Crystal, System, Functional, Remark, Result
clean (0001) surface of ruthenium, "reaction SiMe2Cl2 → C2H5Cl2Si* + H* (by C-H scission; SiMe2Cl2 = dichlorodimethylsilane), 1.01 nm² cell", optB88-vdW//r2SCAN+rVV10, not checked against measurements, "reaction energy before product desorption, relative to the separated reactants, with the surface annealed -1.05 eV"
Mo(110) with 0.9 F per nm² on its terrace, "etch step *MoF2 + *F → MoF3(g) (the Mo is an adatom, and takes F from the terrace), 1.12 nm² cell", rev-vdW-DF2//r2SCAN+rVV10, not checked against measurements; a structure isn't fully relaxed; its electronic state is in doubt, reaction energy with the adsorbed products as the final state 0.77 eV